Calculated properties

With DFT-HSE06, we obtain for Ga replacing As near the interface between an Al2O3 overlayer and cation-terminated In0.5Ga0.5As(001) (2.6 Å into the In0.5Ga0.5As from interface 1, the upper cation-terminated (001) face of In0.5Ga0.5As against Al2O3, at a site bonded to 2 Ga + 2 In) (remark: one site in one model; one charge is only metastable; includes a wider rearrangement of the stack; not converged with the cell's size; its depth differs with its charge; this method missed its lab check; includes rebonding) a trap energy ET − Ev in In0.5Ga0.5As band-edge reference, vertical transition +2 → +1 of 1.08 eV, a Franck-Condon shift in the final state of the +2 → +1 charge transition of 0.49 eV, a trap energy ET − Ev in In0.5Ga0.5As band-edge reference, vertical transition +1 → +2 of 0.15 eV, a Franck-Condon shift in the final state of the +1 → +2 charge transition of 0.44 eV and a configuration-coordinate difference ΔQ between the +2 and +1 charge states of 6.3 amu^½ Å.